According to GAM, CdBr3 [C2, #5] has a ΔHf of -0.8 eV atom⁻¹.

At the WC level, Ta2NbN3 [P-62c, #190] (remark: doubtful: it includes the strain energy of another functional's geometry) shows a ΔHf of -1.6 eV atom⁻¹.

At the HSE06 hybrid DFT level, Ga4AlP2N2Sb [Imm2] shows a ΔHf of -0.3 eV atom⁻¹.

At the PET-OMAD-S (machine-learned potential) level, Cs2PdSe2 [Immm] shows a ΔHf of -0.9 eV atom⁻¹.

According to DFT (PBEsol), Mg3Cu3In [R-3m, #166] has a ΔHf of 0.0 eV atom⁻¹.

According to HSE06 hybrid DFT, Na2InSbI6 [R3] has a ΔHf of -0.9 eV atom⁻¹.

At the MACE-MPA-0 (machine-learned potential) level, Ca2Ti2SnSiO10 [C2, #5] shows a ΔHf of -2.9 eV atom⁻¹.

According to DFT (PBEsol), Rb3KSe2 [P-4m2, #115] has a ΔHf of -1.1 eV atom⁻¹.